PBEsol on HSE06 geometries gives a La substitutional on Hf in ferroelectric orthorhombic HfO₂ (charge +1, spin 1, about C1 symmetry, nucleus: Hf with 7 O at 2.02 to 2.30 Å, 5.13 Å from the atom with the most spin, mean of 2 alike) (remark: a lower, rearranged state exists; the defect's images may have set the spin's place; the electron may be partly the host's own; the isotropic part lacks core polarization) an isotropic ¹⁷⁷Hf hyperfine coupling a of -8.28 MHz and an axial ¹⁷⁷Hf hyperfine coupling b (A∥ = a + 2b) of -0.41 MHz.